ScNi2As2 [P4/nmm] by r2SCAN => formation energy -0.7 eV/atom
Ca4Mg3(3-2-12) surface [R-3] by RPBE => DFT (RPBE) adsorption energy for H* -0.75 eV, DFT (RPBE) adsorption energy for S* -3.03 eV, RPBE adsorption energy difference E_ads(H) − E_ads(S) 2.28 eV